formula; space group; system; method; result
α-NaVO3; C2/c; (20-1) surface; r²SCAN+rVV10; surface energy 0.59 J/m²
LiCa₇Si₈Te₈O₄₈; P1; -; r²SCANh; net moment 0.01 μB per atom
Sr₃Sn₂O₇; Cmcm; -; r²SCAN; energy of formation -2.57 eV per atom
K₂MnP₂; Ibam; -; r²SCAN; volume 27.6 Å³ per atom
Mg₂HgCdSe₄; P4̄m2; -; HSE06; "calculated least direct gap 1.23 eV; calculated band gap with spin-orbit coupling 1.13 eV"
CuZn₂AlSe₄; I4̄; (100) facet; r²SCAN+rVV10; surface energy 0.90 J/m²
Li₂CoTi₄O₄(AsO₄)₄; P1; -; r²SCAN+U; volume 11.9 Å³ per atom
WMoNiP3; C2/m; (100) surface; RPBE; adsorption energy of H by RPBE -0.39 eV
Tm3Ir2Cd; P4/mmm; -; r²SCAN; "density 13.34 g/cm³; energy above competing phases 3 meV/atom; states at Fermi level 0.52 per eV per atom"
FeSiB; Cmcm; -; r²SCAN; "density 5.26 g/cm³; energy above competing phases 292 meV/atom; cohesive energy 5.11 eV/atom; states at Fermi level 0.33 per eV per atom"
Na₂Sn₂Ge₂O₇; P3̄; -; HSE06; calculated band gap 2.74 eV
SrLa₅Te₈; I4̄; -; r²SCAN+rVV10; "shear modulus 27 GPa; Young's modulus 69 GPa"